Calculated properties

## Cu<sub>2</sub>NiSr [No. 160], neutral copper vacancy defect (site 1 of 2), 32-atom host supercell, chemical potentials taken from the elemental phases
DFT (PBEsol) results
formation energy: 1.48 eV

## HfSn<sub>6</sub>V<sub>6</sub> (10-11) [No. 191], 4.1 Å slab
HSE06 hybrid DFT results
D(E) averaged from about 0.2 eV below to about 0.2 eV above E<sub>F</sub>: 0.572 states/eV per atom

## Ca4Zn2Cd2AsP3 [Pm]
MACE-MPA-0 (machine-learned potential) results
volume per atom: 23.7 A^3/atom

## Pb<sub>2</sub>SeTe [No. 10], antimony substituting for selenium (site 2 of 2), site fraction 1/6
MS0 results
remark: doubtful: it includes the strain energy of another functional's geometry
ΔE<sub>sub</sub>: 1.50 eV

## MgBiS2Br [C2/m], (100) surface, 18.9 Å film
HSE06 hybrid DFT results
CBM depth below vacuum: 3.71 eV

## D022 Al<sub>3</sub>Nb, ruthenium substituting for niobium, site fraction 1/9
DFT (PBEsol) results
D(E) averaged from about 0.4 eV below to about 0.4 eV above E<sub>F</sub>: 0.227 states/eV per atom

## NbRu<sub>6</sub>Ta<sub>2</sub>Ti<sub>3</sub> [No. 42]
r²SCAN+D3(BJ) results
D(E) averaged from about 0.4 eV below to about 0.4 eV above E<sub>F</sub>: 1.012 states/eV per atom

## GaSrZn<sub>3</sub> [No. 107]
HSE06 hybrid DFT results
D(E) averaged from about 0.4 eV below to about 0.4 eV above E<sub>F</sub>: 0.373 states/eV per atom